Calculated properties

Crystal	Symmetry	Theory	Calculated bandgap energy [eV]
Co-Ni-Cu compound Co<sub>2</sub>NiCu	Pmm2	r²SCAN	0.0